Computed values

Σ3 (111)[1-10] symmetric tilt CSL boundary in CsCl-type IrAl with Al substituted by Cl, solute on the roomiest Al site, 0.62 nm² of boundary per solute atom / r2SCAN (remark: not checked against measurements) / segregation energy relative to a substitutional site in bulk IrAl (negative = favorable segregation): -1.91 eV